First-principles data

At the rev-vdW-DF2 level, outward diffusion of O at the Al/Ru-terminated RuAl(110) surface (the most weakly bound atom of an adsorbed layer of 10.5 O atoms/nm² (8 per cell), with the others left on the surface, from its most stable site up to 2.15 Å deep to that on the surface) (remark: not checked against measurements; the saddle leads to a state with another adatom moved) shows an overall activation energy (no ZPE) of 0.45 eV, a ΔZPE‡ of -0.01 eV and a ν0(300 °C) of 5.6e+12 s⁻¹. At the rev-vdW-DF2 level, NiCp(NO) adsorbed on Al/Ni-terminated NiAl(110) precovered with 2.1 CH3CH(CH2)CH3 per nm² (0.94 nm² cell) shows a d_max(C-C) within the adsorbate of 1.44 angstrom, a r(Ni–N) within the adsorbate of 1.85 angstrom and a r(N–O) within the adsorbate of 1.43 angstrom. In experiments on GaAs (F-43m), the defect level above the valence band is 167 meV, or 0.167 eV (for Sn, acceptor, As site). In experiments on GaAs (zincblende, F-43m), the defect level above the valence band is 167 meV (for Sn, deep acceptor). According to HSE, Sn on As's site in zinc-blende GaAs [F-43m] (net spin 1 μB at charge 0 and 0 μB at charge -1) has a (0/-1) charge transition level above the VBM of 0.23 eV and a (0/-1) charge transition level below the CBM of 1.12 eV. At the HSE06//r2SCAN+rVV10 level, the removal of one surface atom as LaBr3(g) on HBr-covered hexagonal La2O3(0001) (11.6 HBr per nm², starting from the bare surface) (1.20 nm² cell) (remark: not checked against measurements; a rebuilt layer, which a real surface needn't reach; an upper bound) shows a removal energy at the easiest site found, with any ligands taken from the surface of 4.60 eV. According to r2SCAN+rVV10, a Cl atom (in Cl5W; bonded to W, and to Hf of the surface) of reacted WCl6 (split into Cl5W (on Hf and O) and Cl (on Hf)) on amorphous HfO2 with 6.7 OH per nm² (coverage 0.84 per nm²) (remark: one small patch, and a learned potential made the glass; other products may be lower) has a Cl–W bond length of 2.49 angstrom, an interatomic distance of the Cl-Hf bond (adsorbate to substrate) of 2.69 angstrom and a height h above the top non-H atom of the adsorbate-free slab of -0.7 angstrom. At the r2SCAN+rVV10 level, a surface O atom (bonded to H and 2 Zr, and to Al of the adsorbate; 0.1 Å above the adsorbate-free surface's top heavy atom) beside the adsorbed product of the step O-H* + AlMe2Cl → O-AlMeCl* + CH4 on ZrO2(001) (monoclinic, hydroxylated, bridging OH at 7.5 nm⁻²) (coverage 0.93 per nm²) (remark: the product may have lower forms) shows an O–H bond length of 0.96 angstrom, a min. O-Zr bond distance of 2.20 angstrom, a maximum O–Zr bond length of 2.34 angstrom and a length of the O-Al bond to the adsorbed species of 1.96 angstrom. At the transition-state theory with Eckart tunneling on PW6B95-D3(BJ)//ωB97X-D3(BJ) level, the oxidative addition NiCl2(g) + N2H4(g) → Ni(NH2)2Cl2(g) (remark: the same calculation in ωB97M-V missed its lab check on rates; spin-contaminated; needs a change of spin, so may be far slower; may be far slower at low pressure; the pair may be trapped as a complex) shows a log10 of the HPL rate coefficient (cm³ molecule⁻¹ s⁻¹) on the triplet PES at 100 °C of -26.4, a log10 of the HPL rate coefficient (cm³ molecule⁻¹ s⁻¹) on the triplet PES at 200 °C of -23.4, a log10 of the HPL rate coefficient (cm³ molecule⁻¹ s⁻¹) on the triplet PES at 300 °C of -21.4 and a log10 of the HPL rate coefficient (cm³ molecule⁻¹ s⁻¹) on the triplet PES at 400 °C of -19.9. At the HSE06 on r2SCAN geometries level, CdTe (F-43m) with Br on 3.12% of the Te sites (4.5×10²⁰ cm⁻³) (periodic array of neutral dopants, at the undoped r2SCAN+rVV10 lattice, no spin-orbit coupling) (remark: not checked against measurements; the sampled k-points may miss some valleys) shows a penetration of the Fermi level into the conduction band of the impurity-free host with as many electrons in a uniform positive background of 1.051 eV. According to PBE0-D3(BJ)/SMD//B3LYP-D4, the aqueous cleavage of the Si-O bond of Si(CH2Cl)(CH3)2-OSiH3 (a cluster model of a silylated oxide or low-k film) by HF with H3O⁺ (3 further explicit waters, etchant at 1 mol/L, its parts already together, direct path with no adduct) (remark: this method missed its lab check) has a Δ‡G at 25 °C (greatest increase from the reactants or any preceding local minimum) of 86.5 kJ/mol and a log10 of the Eyring rate constant per bond (s⁻¹) at 25 °C and 1 M preassociated etchant of -2.4. At the HSE06 on r2SCAN geometries level, a Ga atom (bonded to 4 O; 3.87 Å from the defect) (the higher in coupling of 2 such) at an O vacancy (charge +2; the missing O was bonded to 3 Ga; nearest metals Ga at 1.8 Å, Ga at 1.9 Å, Ga at 3.3 Å, Ga at 3.5 Å and Ga at 3.6 Å) in amorphous indium gallium oxide with an atomic In:Ga ratio of 1:5 (remark: such values missed their lab check; a learned potential made the glass; includes a lasting rearrangement of the glass) shows a gallium-71 quadrupolar coupling C_Q of -9.2 MHz. At the r²SCAN level, an In atom (with a share of the trapped electrons; neighbours O at 2.16, 2.16, 2.20 and 2.29 Å; nearest metal Ga at 2.91 Å; 1.46 Å from the defect) at an O vacancy (charge 0; the missing O was bonded to 2 In and 1 Ga; nearest metals In at 1.5 Å, In at 1.8 Å, Ga at 2.2 Å, In at 3.6 Å and Ga at 3.7 Å) in amorphous InGaZnO_x (In/Ga/Zn molar ratio 3/2/1) (remark: not checked against measurements; a learned potential made the glass; the structure isn't a minimum in HSE06; with the core hole its sign may differ) shows an initial-state indium 1s core-electron binding energy minus its mean value in the film without defects of 0.31 eV and an In 1s binding energy shift in the initial-state approximation, relative to the same atom without the defect of 0.80 eV. At the ωB97M-V/C-PCM//B3LYP-D4 level, acid hydrolysis of the Si–N bond in the silicon nitride cluster model SiF3-N(SiH3)2 by H3O⁺ in aqueous solution (6 further explicit waters, etchant at 1 mol/L, associative path) (remark: this method missed its lab check; probably too high, as the hydronium must stay beside the bond) shows a reactant-complex free energy at 25 °C, referenced to the free reactants of 39.1 kJ/mol, a ΔG of TS1 for Si-O bond formation at 25 °C with respect to the separate reactants of 48.9 kJ/mol, a free energy of intermediate 1 (adduct) at 25 °C with respect to the separated reactants of 40.9 kJ/mol, a ΔG(separated reactants → adduct Int2) at 25 °C of 52.4 kJ/mol, a Gibbs energy ΔG of transition state 3 (hydrogen transfer step) with respect to infinitely separated reactants at 25 °C of 48.6 kJ/mol and a G(INT3, adduct) − G(separated reactants) at 25 °C of 21.3 kJ/mol.